harmonic transition-state theory on RPBE//rev-vdW-DF2 run on IrCl3* dissociation to IrCl2* + Cl* on CH3/Ir(111) with 7.8 CH3 species/nm², 1.03 nm² cell (remark: may be too fast, as any rise to the separated fragments isn't counted) finished: log10 of the reactive sticking probability at 300 °C, assuming no blocking by the layer = -16.2
harmonic transition-state theory on RPBE//rev-vdW-DF2 run on the reaction Ru(dmpd)2* → Ru(CH3C(CH)CHC(CH2)CH3)(dmpd)* + H* on Ru(0001) precovered with 1.3 dmpd per nm², 1.59 nm² cell, dmpd: 2,4-dimethylpentadienyl (remark: any barrier to entering the layer is left out; may be too fast, as any rise to the separated fragments isn't counted) finished: log10 of the reactive sticking probability at 300 °C, assuming no blocking by the layer = -22.7
harmonic transition-state theory on RPBE//rev-vdW-DF2 run on dissociation of adsorbed HCOOH into adsorbed HCO and OH on Rh(211) with 1.7 ethylcyclopentadienyl (EtCp) per nm² already adsorbed, 1.78 nm² cell (remark: any barrier to entering the layer is left out) finished: log10 of the reactive sticking probability at 300 °C, assuming no blocking by the layer = -8.8
harmonic transition-state theory on RPBE//rev-vdW-DF2 run on HCOOH(ads) → HCO(ads) + OH(ads) on Cl-covered Mo(321), initial Cl coverage 7.2 atoms nm⁻², 1.11 nm² cell (remark: any barrier to entering the layer is left out) finished: log10 of the reactive sticking probability at 300 °C, assuming no blocking by the layer = -11.7
harmonic transition-state theory on RPBE//rev-vdW-DF2 run on reaction AlH3(N(CH3)3)* → AlH2(N(CH3)3)* + H* on Al/Ir-terminated IrAl(110) precovered with 3.9 Al per nm², 1.02 nm² cell (remark: the barrier may be far too high, as the path may not begin at the reactant's lowest pose; the saddle has no imaginary mode on a rigid slab; an earlier saddle may be higher; may be too fast, as any rise to the separated fragments isn't counted) finished: log10 of the probability of reaction per surface impingement from the gas at 300 °C = 0.0